Computed values

Na₂PbI₄ [C2/m] by r²SCAN+rVV10 -> volume 37.7 Å³/atom